Ta3Ir4Cu (Pmmm, orthorhombic)
functional: DFT-HSE06
lowest optical phonon frequency at Γ (imaginary shown as negative): 71.71 cm-1

LaNi2Mg (R-3m, rhombohedral), on the lattice of LaNi2In
functional: DFT-r2SCAN
electrical resistivity at 300 K: 32.5 μΩ cm

RaBaSe2 (R-3m, rhombohedral)
functional: PET-MAD-S 1.6 (machine-learned potential)
lowest optical phonon frequency at Γ (imaginary shown as negative): 64.21 cm-1

ZnPtH6 (R-3, rhombohedral)
functional: DFT-PBEsol
B0: 33 GPa

ReMn2Ga (Fm-3m)
functional: WC
density of electronic states g(E) within roughly 0.2 eV on either side of the Fermi level: 0.668 states/eV per atom
Fermi-surface average of vF: 2.561 10⁵ m/s

Cs2NaInI4 (P2/m)
functional: DFT-HSE06
calculated band gap: 3.42 eV

Cs2AlGaF8 (I4/mmm, tetragonal)
functional: PET-MAD-S 1.6+D3(BJ) (machine-learned potential)
ΘD (elastic): 373.7 K

ZrRh2Ga (I4/mmm, tetragonal)
functional: PBEsol+SOC
density of electronic states g(E) within roughly 0.2 eV on either side of the Fermi level: 0.292 states/eV per atom
Fermi-surface average of vF: 6.436 10⁵ m/s

SnSi3 (Cm), -1.5% biaxial strain in the (001) plane
functional: DFT-r2SCAN
mean atomic volume: 22.9 Å³/atom

Y2InSe (R-3m, rhombohedral)
functional: r2SCAN+SOC
density of electronic states g(E) within roughly 0.2 eV on either side of the Fermi level: 0.410 states/eV per atom
Fermi-surface average of vF: 5.354 10⁵ m/s

K2LiScI2Br4 (I4/m, tetragonal), +1.5% biaxial strain in the (110) plane, other dimensions held
functional: DD-r2SCANH
calculated direct band gap: 5.523 eV

Hf2V3Ni (R-3m, rhombohedral)
functional: optB88-vdW
density of electronic states g(E) within roughly 0.2 eV on either side of the Fermi level: 0.994 states/eV per atom

Ca4PBiBr2 (P2/m, monoclinic)
functional: DFT-r2SCAN
remark: without LO-TO splitting
ω_max(Γ): 256 cm-1

RbNbSe3 (Cmc21, orthorhombic), +1% biaxial strain in the (001) plane
functional: DFT-PBEsol
mean atomic volume: 27.9 Å³/atom

CuAg2Al (I4/mmm, tetragonal)
functional: DFT-HSE06
remark: doubtful: it relaxed to a cell whose proportions differ from the given one's by over 8%
lowest optical phonon frequency at Γ (imaginary shown as negative): 87.10 cm-1

CsK3Au2Sb2 (Pm)
functional: r2SCAN50
calculated band gap: 3.24 eV

Re2CoSn3 (Cmmm, orthorhombic)
functional: DFT-PBEsol
B0: 165 GPa

ZnO2 (Pa-3), -3% biaxial strain in the (001) plane
functional: DFT-r2SCAN
E(ε) − E(0): 16.25 meV/atom
mean biaxial stress (tension positive): -9.504 GPa

BePbSb2 (I-42d, tetragonal), +2% biaxial strain in the (100) plane, other dimensions held
functional: PET-OMAD-S (machine-learned potential)
lowest optical phonon frequency at Γ (imaginary shown as negative): 46.67 cm-1

Hg5S2Se3 (Imm2, orthorhombic)
functional: PET-MAD-S 1.6 (machine-learned potential)
mean atomic volume: 28.3 Å³/atom

CaMg5Ge2O2 (Imm2, orthorhombic)
functional: DFT-r2SCAN
volumetric mass density: 3.543 g/cm³
mean nearest-neighbour (NN) spacing: 2.268 Å
lattice constant a: 6.026 Å
b-axis length: 8.699 Å
unit-cell parameter c: 6.059 Å
average distance between Ca and its 2 nearest neighbours: 2.300 Å

Cu2CdPbSTe3 (Cm, monoclinic)
functional: DFT-PBEsol
lowest optical phonon frequency at Γ (imaginary shown as negative): 42.47 cm-1

Li2MgSnS4 (P2/m, monoclinic), on the lattice of Li2MgSnSe4
functional: PET-OMat-S (machine-learned potential)
remark: without LO-TO splitting
ω_max(Γ): 305 cm-1

V2Al (Fmmm, orthorhombic)
functional: DFT-PBEsol
electrical resistivity at 300 K: 29.7 μΩ cm

ZrTiTe4 (P2/m, monoclinic), -1% uniaxial strain along [001]
functional: rVV10
E(ε) − E(0): 0.637 meV/atom
σ_uniaxial (tensile > 0): -0.686 GPa

YPdP (F-43m, cubic)
functional: DFT (LDA)
calculated direct band gap: 0.956 eV

Cd3SnS3Te (R3m, rhombohedral), on the lattice of Cd3ZnS3Te
functional: GW (G0W0@r2SCAN)
calculated direct band gap: 1.816 eV

MgZnSi2As4 (I-4, tetragonal)
functional: DFT (LDA)
reciprocal of the direction-averaged inverse hole effective mass: 0.181 m0

BaPbGe2O6 (Fm-3m, cubic)
functional: SCAN
mean atomic volume: 11.7 Å³/atom

HfZrGe2O8 (I-4m2, tetragonal)
functional: DFT-PBEsol
ΘD (elastic): 540.2 K

NaK2I3 (I4/mmm, tetragonal)
functional: DFT (LDA)
calculated direct band gap: 3.850 eV

Sr2LaNi (P4mm, tetragonal)
functional: DFT (LDA)
mean atomic volume: 31.5 Å³/atom